Calculated properties

hexagonal AlB2(10-12)/tetragonal AlInP2(100) [zincblende (110)] / r2SCAN+rVV10 / minimum atom–atom distance between film and substrate 2.00 Å / interface dipole 0.361 eV
cubic Mg2Sn(111) deposited on cubic NaBr(100) / r2SCAN+rVV10 with HSE06 band edges / valence-band edge of Mg2Sn above that of NaBr 4.50 eV / conduction-band edge of Mg2Sn above that of NaBr -0.792 eV
R3m MoS2(0001) on F-43m LiAlSi(110) / r2SCAN+rVV10 / work of separation 0.373 J/m^2 / minimum atom–atom distance between film and substrate 2.65 Å / interface dipole 0.866 eV
orthorhombic ZrSi(010)/orthorhombic Rh2S3(100) / r2SCAN+rVV10 / minimum atom–atom distance between film and substrate 2.24 Å / interface dipole -0.425 eV